Br2 Cl4 Cs2 Th1 (space group C2/m) by SCAN+rVV10 -> volume 34.4 Å³/atom